First-principles data

At the DFT (LDA) level, AuCu3-type In3Sc (remark: doubtful) shows a density of states within about 0.2 eV of the Fermi level of 0.515 states/eV per atom and a mean Fermi velocity of 5.725 10⁵ m/s.
At the DFT (PBEsol) level, WZr2C (space group P63/mmc, #194) shows a density of states within about 0.2 eV of the Fermi level of 0.885 states/eV per atom.
According to DFT (PBEsol), B2 CoAl has a density of states within about 0.2 eV of the Fermi level of 0.420 states/eV per atom.
According to DFT (r2SCAN), Ga2NiLa (space group Cmmm, #65) (at 9 GPa) has a density of states within about 0.2 eV of the Fermi level of 0.634 states/eV per atom.
According to DFT (PBE), ordered Ti0.5Zr0.5 (space group Pmmn, #59) has a density of states within about 0.2 eV of the Fermi level of 1.124 states/eV per atom.
According to DFT (LDA), NbSiO4 (space group I-4m2, #119) has a density of states within about 0.2 eV of the Fermi level of 0.547 states/eV per atom.
At the DFT (LDA) level, Ru3LaSi2 (space group P6/mmm, #191) (-1.2% biaxial strain in the (0001) plane) shows a density of states within about 0.2 eV of the Fermi level of 0.906 states/eV per atom.
According to DFT (r2SCAN), CSi3 (space group P3m1, #156) (+5.4% shear strain between [0001] and [1-100]) has a density of states within about 0.2 eV of the Fermi level of 0.221 states/eV per atom and a mean Fermi velocity of 5.672 10⁵ m/s.
At the DFT (r2SCAN) level, CoMoSi (space group P-62m, #189) shows a density of states within about 0.2 eV of the Fermi level of 0.933 states/eV per atom.
At the vdW-DF-C09 level, Pb3C2Ge (space group Imm2, #44) shows a density of states within about 0.2 eV of the Fermi level of 0.162 states/eV per atom, a shear modulus (Hill average) of 27.56 GPa, a Young's modulus (Hill average) of 72.09 GPa, a Poisson's ratio (Hill average) of 0.308, a longitudinal speed of sound in a polycrystal of 3.397 km/s and a transverse speed of sound in a polycrystal of 1.791 km/s.
According to DFT (PBE), C15 Ni2La (space group Fd-3m, #227) (-1.5% biaxial strain in the (001) plane) has a density of states within about 0.2 eV of the Fermi level of 0.584 states/eV per atom, an energy relative to the unstrained cell of 2.536 meV/atom and a mean in-plane stress, positive in tension of -1.810 GPa.
At the DFT (PBEsol) level, hexagonal close-packed platinum shows a density of states within about 0.2 eV of the Fermi level of 1.891 states/eV per atom and a mean Fermi velocity of 3.745 10⁵ m/s.
According to rev-vdW-DF2, GeSn3C6 (space group R3m) has a density of states within about 0.2 eV of the Fermi level of 0.180 states/eV per atom.
At the DFT (r2SCAN) level, AgAl3 (space group R-3m) (on the lattice of NiAl3) (remark: doubtful) shows a density of states within about 0.2 eV of the Fermi level of 0.384 states/eV per atom.
According to DFT (r2SCAN), PAs (space group R3m, #160) has a density of states within about 0.2 eV of the Fermi level of 0.090 states/eV per atom.
At the DFT (PBE) level, VTaZrSc (space group Pmm2, #25) (+2.25% biaxial strain in the (001) plane) shows a density of states within about 0.2 eV of the Fermi level of 1.204 states/eV per atom, a mean Fermi velocity of 2.865 10⁵ m/s, an energy relative to the unstrained cell of 10.51 meV/atom and a mean in-plane stress, positive in tension of 3.717 GPa.
According to RPBE, ZnSnTe2 (space group R-3m, #166) has a density of states within about 0.2 eV of the Fermi level of 0.306 states/eV per atom and a mean Fermi velocity of 6.894 10⁵ m/s.
According to DFT (LDA), tungsten triselenide (space group P4/nmm, #129) (remark: doubtful) has a density of states within about 0.2 eV of the Fermi level of 0.367 states/eV per atom.
According to DFT (PBEsol), niobium diantimonide (space group C2/m, #12) (-1.6% biaxial strain in the (010) plane) has a density of states within about 0.2 eV of the Fermi level of 0.159 states/eV per atom, an energy relative to the unstrained cell of 8.732 meV/atom and a mean in-plane stress, positive in tension of -3.901 GPa.
At the DFT (PBE) level, B2 AgZn shows a density of states within about 0.2 eV of the Fermi level of 0.250 states/eV per atom and a mean Fermi velocity of 14.02 10⁵ m/s.
According to DFT (PBEsol), SbNbS4 (space group Cmmm, #65) has a density of states within about 0.2 eV of the Fermi level of 0.301 states/eV per atom.
At the DFT (LDA) level, NiPdSi (space group P-62m, #189) shows a density of states within about 0.2 eV of the Fermi level of 0.247 states/eV per atom.
At the DFT (LDA) level, ordered W0.375Mo0.625 (space group Cmm2, #35) (+3.6% uniaxial strain along [100], other dimensions held) shows a density of states within about 0.2 eV of the Fermi level of 0.646 states/eV per atom.
According to LDA (VWN), gamma-titanium monohydride (space group P42/mmc, #131) (-1.5% biaxial strain in the (001) plane) has a density of states within about 0.2 eV of the Fermi level of 0.621 states/eV per atom and a mean Fermi velocity of 2.441 10⁵ m/s.